tetragonal Ba₁₁Sr₄PdO₁₆ [I4/mmm], (001) facet by GGA-PBEsol (remark: may be polar) → surface energy 0.4 J/m²
hexagonal RbMgCl₃ (rubidium magnesium chloride) [P6₃/mmc], (10-10) facet by r²SCAN+rVV10 → surface energy 0.3 J/m²
monoclinic Pt₅Ge [C2/m], (023) facet by r²SCAN → surface energy 1.4 J/m²
gamma-molybdenum monocarbide, (10-10) facet by r²SCAN → surface energy 3.1 J/m²